Simulation summary

Sr interstitial in a-AlN (charge: +2, configurational average over supercells) was studied in r2SCAN meta-GGA (remark: a learned potential made the glass), where its Bader atomic charge of Sr at the migration starting point equals 1.49 e, its total magnetic moment in the initial state of migration equals 0.0 μB, its shortest interatomic distance to Sr in the initial state of migration equals 2.55 Å and its host strain energy at the start of the migration path equals 2.81 eV. lone strontium atom on a free-standing one-layer 1H-WS2 membrane with a small pore of two neighbouring missing S columns (adatom at its binding site) was studied in r2SCAN+rVV10, where its Bader effective charge of Sr, positive for electron loss equals 1.52 e, its local magnetic moment on the Sr atom from Hirshfeld partitioning equals 0.00 μB, its N↑ − N↓ equals 0.0 μB, its closest Sr–S distance equals 3.03 Å and its closest Sr–W distance equals 3.25 Å.